| formula | space group | method | result |
|---|---|---|---|
| Cu3 K2 O6 | C2/m | r2SCAN | mass per unit volume 3.61 g/cm^3; decomposition energy ΔE_d (compound minus competing phases) 58 meV per atom; atomisation energy per atom 3.70 eV atom⁻¹; density of states at the Fermi level 0.41 per eV per atom |
| C2 Ge2 Mn3 Th2 | I4/mmm | r2SCAN | mass per unit volume 8.73 g/cm^3; decomposition energy ΔE_d (compound minus competing phases) 76 meV per atom; atomisation energy per atom 5.39 eV atom⁻¹; density of states at the Fermi level 0.43 per eV per atom |
| ScMg5Cu3 | C222 | r2SCAN | mass per unit volume 3.64 g/cm^3; decomposition energy ΔE_d (compound minus competing phases) 26 meV per atom; atomisation energy per atom 2.79 eV atom⁻¹; density of states at the Fermi level 0.46 per eV per atom |
| Au2AsS2 | C2/m | r2SCAN+rVV10 | mass per unit volume 7.80 g/cm^3; decomposition energy ΔE_d (compound minus competing phases) -11 meV per atom; atomisation energy per atom 3.48 eV atom⁻¹ |